First-principles data

[r²SCAN] RbMg(CO3)F (P-62m): electron Frohlich coupling = 3.76, electron polaron binding = 185 meV, electron polaron mass = 1.3 m_e, hole Frohlich coupling = 9.79, mean longitudinal polar phonon = 46 meV
[r²SCAN] HfCoAs (Pnma): mean phonon frequency = 181 cm-1, Debye temperature of the mean phonon frequency = 347 K, widest phonon gap = 17 cm-1, zero point energy = 33.6 meV/atom, isochoric specific heat at 298 K = 0.223 J/(g K)